substitutional Al on the N site in the TiN(001)/m-ZrO₂(010)/TiN(001) MIM stack, O-rich by 5.5 per nm², 2.0 Å from the electrode's outer plane at interface 1, at a site bonded to 5 Ti, 9.2×10¹³ per cm² / LAK (remark: one site in one model; the defect moves or rebonds away from this site; includes another atom's leaving its site) / net atomic charge of Al from Bader analysis: 2.59 e